Ba3Mg3Au6Zn2Cd in C2 by r2SCAN -> mean distance from Zn to its 4 nearest neighbours 2.735 Å, mean distance from Cd to its 4 nearest neighbours 2.810 Å
YHf2N3 in P-3m1 by r2SCAN -> lattice constant a 3.263 Å, lattice constant c 8.086 Å, density 10.87 g/cm³, mean distance to the nearest neighbour 2.280 Å, shortest distance between two atoms 2.241 Å
(110) MgSc2In surface in Pmmm, 10.3 Å thick film by r2SCAN+SOC -> surface energy 1.16 J/m²
Sr6Ga5N in R-3c, Va_Ga^0 defect (3-fold site), 24-atom supercell by r2SCAN -> density of states within about 0.4 eV of the Fermi level 0.427 states/eV per atom
hexagonal close-packed Ru by SOGGA11 -> density of states within about 0.4 eV of the Fermi level 0.813 states/eV per atom
Sc5Te3 in P-31m, In_Sc defect (5-fold site), 1-in-30 replacement by r2SCAN (remark: doubtful: a label or description may not fit the structure that was computed) -> mean distance from the doped site to its 5 nearest neighbours 2.900 Å
SnGe6Se3Te4 in Cm, Al_Sn defect, 1-in-4 replacement by SevenNet-l3i5 (machine-learned potential) -> substitution energy -0.11 eV
InGa5P5As in Cm, Se_P defect (site 5 of 5), 1-in-15 replacement by r2SCAN -> substitution energy 0.62 eV